Calculated properties

[PBEsol] V2Nb3N5 (P-6m2): heat of formation = -1.3 eV/atom
[HSE06] Ta3MoW4 (P4/mmm, no. 123): heat of formation = -0.1 eV/atom